DFT results

ωB97X-D3(BJ) run on gaseous MoCl4(PMe3)⁺, doublet, cation of: tetrachloro(trimethylphosphine)molybdenum finished: maximum Cl–Mo–P valence angle = 143 deg